DFT results

Compound & Case & Functional & Remark & Initial-state O 1s binding-energy shift (relative to its element's mean in the defect-free film) [eV] & Initial-state O 1s binding-energy shift (relative to the same atom without the defect) [eV] \\
\hline
a-InGaZnO4 (cooling rate 3 K/ps) & O atom (bonded to 1 In, 1 Ga and 2 Zn; 2.96 Å from the defect) at an O vacancy holding two H (charge 0; as two H on metals; the missing O was bonded to 2 In, 1 Ga and 1 Zn; nearest metals Ga at 1.7 Å, Zn at 2.0 Å, In at 2.2 Å, In at 2.6 Å and Zn at 3.3 Å) & DFT (r2SCAN) & not checked against measurements; a learned potential made the glass; with the core hole its sign may differ & 0.21 & 0.23 \\